DFT results

| compound | case | theory | remark | result |
|---|---|---|---|---|
| InGaZnO4 in a low-density amorphous state at 5.24 g/cm³ | O atom (neighbours Ga at 1.91 Å (which has 5 O), In at 2.03 Å (5 O), In at 2.15 Å (7 O), In at 2.51 Å (6 O)), defect-free, melt-quenched sample 2, broadened by 1 eV, energy scale aligned to the experimental peak of ZnO | r²SCAN with a full core hole | not checked against measurements; a learned potential made the glass | peak cross-section of the O K-edge absorption (1st of 4 peaks) 1.19 Mb; peak cross-section of the O K-edge absorption (2nd of 4 peaks) 0.69 Mb; peak cross-section of the O K-edge absorption (3rd of 4 peaks) 0.70 Mb; peak cross-section of the O K-edge absorption (4th of 4 peaks) 0.43 Mb |
| amorphous Ga-Zn-O with Ga:Zn = 1:2 | O atom (neighbours Ga at 1.84 Å (which has 4 O), Ga at 1.84 Å (4 O), Zn at 1.96 Å (4 O)), defect-free, melt-quenched sample 1, broadened by 1 eV, energy scale aligned to the experimental peak of ZnO | r²SCAN with a full core hole | not checked against measurements; a learned potential made the glass | peak cross-section of the O K-edge absorption (the only peak) 1.26 Mb |
| amorphous In-Zn-O with In:Zn = 1:2 | O atom (of a hydroxyl; neighbours In at 2.17 Å (which has 5 O), In at 2.33 Å (6 O), In at 2.34 Å (5 O); H at 0.970 Å; 0.97 Å from the defect) at interstitial H (charge +1; as a hydroxyl; nearest metals In at 2.5 Å, In at 2.5 Å, In at 2.6 Å, In at 2.7 Å and In at 3.5 Å), convolved with a 1 eV broadening function, energies calibrated on the observed peak of ZnO | r²SCAN with a full core hole | not checked against measurements; a learned potential made the glass; includes a lasting rearrangement of the glass | peak cross-section of the O K-edge absorption (1st of 2 peaks) 1.18 Mb; peak cross-section of the O K-edge absorption (2nd of 2 peaks) 0.79 Mb |
| amorphous multicomponent oxide with In, Ga and Zn cations in a mole ratio of 1:1:2 | O atom (neighbours Ga at 1.97 Å (which has 4 O), Ga at 1.98 Å (4 O), Zn at 1.99 Å (4 O), In at 2.31 Å (5 O); 1.99 Å from the defect) at an O vacancy (charge +2; the missing O was bonded to 1 Ga and 3 Zn; nearest metals Zn at 1.7 Å, Zn at 2.4 Å, Ga at 2.4 Å, Zn at 3.0 Å and Ga at 3.3 Å), convolved with a 1 eV broadening function, energies calibrated on the observed peak of ZnO | r²SCAN with half a core hole | not checked against measurements; a learned potential made the glass; includes a lasting rearrangement of the glass | peak cross-section of the O K-edge absorption (1st of 4 peaks) 1.13 Mb; peak cross-section of the O K-edge absorption (2nd of 4 peaks) 0.72 Mb; peak cross-section of the O K-edge absorption (3rd of 4 peaks) 0.70 Mb; peak cross-section of the O K-edge absorption (4th of 4 peaks) 0.66 Mb |
| amorphous Ga-Zn-O with Ga:Zn = 2:1 | O atom (neighbours Ga at 1.80 Å (which has 4 O), Ga at 1.90 Å (6 O), Zn at 1.99 Å (4 O)), defect-free, melt-quenched sample 2, broadened by 1 eV, energy scale aligned to the experimental peak of ZnO | r²SCAN with half a core hole | not checked against measurements; a learned potential made the glass | peak cross-section of the O K-edge absorption (1st of 2 peaks) 1.20 Mb; peak cross-section of the O K-edge absorption (2nd of 2 peaks) 1.01 Mb |
| amorphous In-Ga-O with In:Ga = 1:2 | O atom (neighbours Ga at 1.84 Å (which has 4 O), Ga at 1.87 Å (5 O), Ga at 1.89 Å (6 O)), defect-free, melt-quenched sample 6, broadened by 1 eV, energy scale aligned to the experimental peak of ZnO | r²SCAN with half a core hole | not checked against measurements; a learned potential made the glass | peak cross-section of the O K-edge absorption (1st of 2 peaks) 1.35 Mb; peak cross-section of the O K-edge absorption (2nd of 2 peaks) 1.19 Mb |
| amorphous multicomponent oxide with In, Ga and Zn cations in a mole ratio of 4:1:1 | O atom (neighbours In at 2.12 Å (which has 6 O), In at 2.16 Å (6 O), In at 2.17 Å (6 O), In at 2.26 Å (5 O)), defect-free, melt-quenched sample 5, broadened by 1 eV, energy scale aligned to the experimental peak of ZnO | r²SCAN with half a core hole | not checked against measurements; a learned potential made the glass | peak cross-section of the O K-edge absorption (1st of 2 peaks) 0.82 Mb; peak cross-section of the O K-edge absorption (2nd of 2 peaks) 1.35 Mb |
| amorphous Ga-Zn-O with Ga:Zn = 1:5 | O atom (neighbours Ga at 1.89 Å (which has 4 O), Zn at 2.00 Å (4 O), Zn at 2.03 Å (4 O), Zn at 2.11 Å (5 O)), defect-free, melt-quenched sample 3, broadened by 1 eV, energy scale aligned to the experimental peak of ZnO | LAK with a full core hole on r²SCAN geometries | not checked against measurements; a learned potential made the glass | peak cross-section of the O K-edge absorption (1st of 2 peaks) 1.37 Mb; peak cross-section of the O K-edge absorption (2nd of 2 peaks) 0.52 Mb |
| amorphous In-Ga-O with In:Ga = 1:5 | O atom (neighbours Ga at 1.93 Å (which has 4 O), Ga at 1.96 Å (4 O), Ga at 2.00 Å (5 O); 1.98 Å from the defect) at an O vacancy (charge +2; the missing O was bonded to 3 Ga; nearest metals Ga at 1.8 Å, Ga at 2.0 Å, Ga at 2.3 Å, Ga at 2.5 Å and Ga at 3.2 Å), convolved with a 1 eV broadening function, energies calibrated on the observed peak of ZnO | r²SCAN with half a core hole | not checked against measurements; a learned potential made the glass; includes a lasting rearrangement of the glass | peak cross-section of the O K-edge absorption (the only peak) 1.41 Mb |
| amorphous multicomponent oxide with In, Ga and Zn cations in a mole ratio of 3:1:2 | O atom (neighbours Zn at 2.02 Å (which has 4 O), In at 2.10 Å (5 O), In at 2.17 Å (5 O), Zn at 2.39 Å (5 O)), defect-free, melt-quenched sample 5, broadened by 1 eV, energy scale aligned to the experimental peak of ZnO | LAK with a full core hole on r²SCAN geometries | not checked against measurements; a learned potential made the glass | peak cross-section of the O K-edge absorption (1st of 3 peaks) 0.71 Mb; peak cross-section of the O K-edge absorption (2nd of 3 peaks) 0.82 Mb; peak cross-section of the O K-edge absorption (3rd of 3 peaks) 0.44 Mb |
| amorphous In-Ga-O with In:Ga = 2:1 | O atom (neighbours Ga at 1.80 Å (which has 4 O), In at 2.07 Å (5 O), In at 2.32 Å (5 O)), defect-free, melt-quenched sample 3, broadened by 1 eV, energy scale aligned to the experimental peak of ZnO | r²SCAN with half a core hole | not checked against measurements; a learned potential made the glass | peak cross-section of the O K-edge absorption (1st of 3 peaks) 0.81 Mb; peak cross-section of the O K-edge absorption (2nd of 3 peaks) 1.03 Mb; peak cross-section of the O K-edge absorption (3rd of 3 peaks) 0.49 Mb |
| amorphous multicomponent oxide with In, Ga and Zn cations in a mole ratio of 1:4:1 | O atom (neighbours Ga at 1.81 Å (which has 4 O), Ga at 1.90 Å (3 O), Ga at 2.04 Å (5 O); 2.89 Å from the defect) at an O vacancy (charge 0; the missing O was bonded to 1 In and 2 Ga; nearest metals Ga at 1.3 Å, Ga at 1.6 Å, In at 2.2 Å, In at 3.4 Å and Ga at 3.4 Å), convolved with a 1 eV broadening function, energies calibrated on the observed peak of ZnO | LAK with a full core hole on r²SCAN geometries | not checked against measurements; a learned potential made the glass | peak cross-section of the O K-edge absorption (1st of 2 peaks) 1.14 Mb; peak cross-section of the O K-edge absorption (2nd of 2 peaks) 0.78 Mb |
| amorphous multicomponent oxide with In, Ga and Zn cations in a mole ratio of 2:1:1 | O atom (neighbours Ga at 1.82 Å (which has 4 O), Zn at 1.99 Å (4 O), In at 2.09 Å (5 O); 2.85 Å from the defect) at an O vacancy (charge +2; the missing O was bonded to 2 In and 1 Ga; nearest metals In at 2.2 Å, Ga at 2.9 Å, Zn at 3.2 Å, In at 3.4 Å and Ga at 3.8 Å), convolved with a 1 eV broadening function, energies calibrated on the observed peak of ZnO | LAK with a full core hole on r²SCAN geometries | not checked against measurements; a learned potential made the glass | peak cross-section of the O K-edge absorption (1st of 3 peaks) 1.04 Mb; peak cross-section of the O K-edge absorption (2nd of 3 peaks) 0.87 Mb; peak cross-section of the O K-edge absorption (3rd of 3 peaks) 0.43 Mb |
| amorphous In-Zn-O with In:Zn = 2:1 | mean spectrum of 8 random O atoms, defect-free, melt-quenched sample 4, broadened by 1 eV, energy scale aligned to the experimental peak of ZnO | r²SCAN with half a core hole | not checked against measurements; a learned potential made the glass | peak cross-section of the O K-edge absorption (1st of 2 peaks) 1.08 Mb; peak cross-section of the O K-edge absorption (2nd of 2 peaks) 0.88 Mb |
| amorphous Ga-Zn-O with Ga:Zn = 5:1 | O atom (of a hydroxyl; neighbours Ga at 1.90 Å (which has 4 O), Zn at 1.97 Å (4 O); H at 1.032 Å; 1.03 Å from the defect) at interstitial H (charge +1; as a hydroxyl; nearest metals Ga at 2.3 Å, Zn at 2.3 Å, Ga at 2.7 Å, Ga at 3.0 Å and Ga at 3.6 Å), convolved with a 1 eV broadening function, energies calibrated on the observed peak of ZnO | r²SCAN with half a core hole | not checked against measurements; a learned potential made the glass | peak cross-section of the O K-edge absorption (1st of 4 peaks) 1.01 Mb; peak cross-section of the O K-edge absorption (2nd of 4 peaks) 0.97 Mb; peak cross-section of the O K-edge absorption (3rd of 4 peaks) 1.31 Mb; peak cross-section of the O K-edge absorption (4th of 4 peaks) 0.65 Mb |
| amorphous multicomponent oxide with In, Ga and Zn cations in a mole ratio of 1:2:1 | O atom (neighbours Ga at 1.82 Å (which has 4 O), Zn at 2.03 Å (4 O), In at 2.11 Å (6 O)), defect-free, melt-quenched sample 8, broadened by 1 eV, energy scale aligned to the experimental peak of ZnO | r²SCAN with half a core hole | not checked against measurements; a learned potential made the glass | peak cross-section of the O K-edge absorption (1st of 3 peaks) 0.89 Mb; peak cross-section of the O K-edge absorption (2nd of 3 peaks) 1.09 Mb; peak cross-section of the O K-edge absorption (3rd of 3 peaks) 0.54 Mb |